Calculated properties

## InTaO4 in C2/m
HSE06 results
theoretical band gap: 5.39 eV